Computed values

cubic HfFeRuSn (F-43m, #216) by r2SCAN meta-GGA → mean phonon frequency (Hf) 137 cm-1, mean phonon frequency (Fe) 207 cm-1, mean phonon frequency (Ru) 185 cm-1, mean phonon frequency (Sn) 162 cm-1
monoclinic BaMo3(BO3)4 (C2, #5) by r²SCAN+U → mean phonon frequency (Ba) 114 cm-1, mean phonon frequency (Mo) 228 cm-1, mean phonon frequency (B) 884 cm-1, mean phonon frequency (O) 498 cm-1
SrAl12O19 (P63mc) by r2SCAN meta-GGA → mean phonon frequency (Sr) 133 cm-1, mean phonon frequency (Al) 443 cm-1, mean phonon frequency (O) 527 cm-1
Ca2MnWO6 (R3) by r²SCAN+U → mean phonon frequency (Ca) 210 cm-1, mean phonon frequency (Mn) 199 cm-1, mean phonon frequency (W) 188 cm-1, mean phonon frequency (O) 422 cm-1
orthorhombic SnGeSe2 (Pmc21, #26) by r²SCAN+rVV10 → mean phonon frequency (Sn) 90 cm-1, mean phonon frequency (Ge) 129 cm-1, mean phonon frequency (Se) 129 cm-1
rhombohedral K3(B12H12)Br (R-3m, #166) by r2SCAN meta-GGA → mean phonon frequency (K) 80 cm-1, mean phonon frequency (B) 722 cm-1, mean phonon frequency (H) 1386 cm-1, mean phonon frequency (Br) 71 cm-1
orthorhombic Sb4Se3S3 (Pmc21, #26) by r²SCAN+rVV10 → mean phonon frequency (Sb) 100 cm-1, mean phonon frequency (Se) 131 cm-1, mean phonon frequency (S) 203 cm-1
rhombohedral Tb(HCO2)3 (R3m, #160) by r2SCAN meta-GGA → mean phonon frequency (Tb) 131 cm-1, mean phonon frequency (H) 1680 cm-1, mean phonon frequency (C) 920 cm-1, mean phonon frequency (O) 496 cm-1
monoclinic SrCrO4 (P21/c, #14) by r2SCAN meta-GGA → mean phonon frequency (Sr) 122 cm-1, mean phonon frequency (Cr) 453 cm-1, mean phonon frequency (O) 434 cm-1
monoclinic Ca2LuRuO6 (P21/c, #14) by r2SCAN meta-GGA → mean phonon frequency (Ca) 204 cm-1, mean phonon frequency (Lu) 140 cm-1, mean phonon frequency (Ru) 270 cm-1, mean phonon frequency (O) 409 cm-1
GaZrSbO6 (P42nm) by r2SCAN meta-GGA → mean phonon frequency (Ga) 216 cm-1, mean phonon frequency (Zr) 219 cm-1, mean phonon frequency (Sb) 240 cm-1, mean phonon frequency (O) 461 cm-1
orthorhombic Ca2InAlSe5 (Cmc21, #36) by r²SCAN+rVV10 → mean phonon frequency (Ca) 144 cm-1, mean phonon frequency (In) 112 cm-1, mean phonon frequency (Al) 316 cm-1, mean phonon frequency (Se) 134 cm-1
CuAu-I ordered InGaAs2 (P-4m2) by r²SCAN+rVV10 → mean phonon frequency (In) 127 cm-1, mean phonon frequency (Ga) 166 cm-1, mean phonon frequency (As) 180 cm-1
hexagonal YNb3S6 (P63/mcm, #193) by r2SCAN meta-GGA → mean phonon frequency (Y) 143 cm-1, mean phonon frequency (Nb) 224 cm-1, mean phonon frequency (S) 297 cm-1
cubic Cs2CoF6 (Fm-3m, #225) by r²SCAN+U → mean phonon frequency (Cs) 62 cm-1, mean phonon frequency (Co) 380 cm-1, mean phonon frequency (F) 301 cm-1
rhombohedral Th3N4 (R-3m, #166) by r2SCAN meta-GGA → mean phonon frequency (Th) 118 cm-1, mean phonon frequency (N) 386 cm-1